Calculated properties

DFT-PBEsol run on AuIn2La6 (P-62m, no. 189) finished: mean atomic volume = 30.1 Å^3/atom
DFT-PBEsol run on Ba2O6PbSc (Fm-3m, no. 225), neutral vacant barium site (VBa), 30-atom host supercell, chemical potentials taken from the elemental phases finished: E_form = 9.46 eV
hybrid DFT (HSE06) run on Al3Cu2Ir2Ru3 (P-1, no. 2), neutral vacant aluminum site (VAl) (8-fold site), cell size N_atoms = 30 finished: mean density of states in a window of roughly ±0.4 eV centred on EF = 0.654 states/eV per atom
HISS+SOC run on Hf2S3Te (C2/m, no. 12) finished: calculated smallest direct gap = 0.829 eV
HSE12s run on Nb2Te3 (P21/m, no. 11), (010) facet, 7.2 Å thick film finished: calculated band gap = 0.00 eV
PET-OMat-S (machine-learned potential) run on Y8Co3IrPd2 (Pm) finished: bulk modulus = 75 GPa
DFT-PBEsol run on Al15GeTi16 (I4/mmm, no. 139) finished: mean density of states in a window of roughly ±0.4 eV centred on EF = 0.857 states/eV per atom
PET-OMat-S (machine-learned potential) run on Zr6MnIn2 (P-62m) finished: arithmetic mean of the Voigt and Reuss shear moduli = 41.22 GPa, aggregate Young's modulus Y (VRH) = 107.5 GPa, elastic stiffness constant C11 = 144.0 GPa, elastic stiffness constant C12 = 68.01 GPa, elastic stiffness constant C13 = 67.64 GPa, elastic stiffness constant C33 = 130.7 GPa
hybrid DFT (HSE06) run on RhSnZn (F-43m, no. 216), (110) facet, 4.3 Å thick film finished: work function = 4.48 eV
HSE12s run on Ta4InC2As (P-6m2), P substituting for As, 1 in 4 finished: mean density of states in a window of roughly ±0.4 eV centred on EF = 0.320 states/eV per atom
hybrid DFT (HSE06) run on CuHfZn (P-6m2, no. 187), (11-20) facet, 6.4 Å thick film (remark: doubtful: it includes the strain energy of another functional's geometry) finished: specific surface energy = 1.78 J/m2
DFT-PBEsol run on CuInSe3SnTe (P1, no. 1) finished: E_form = -0.31 eV/atom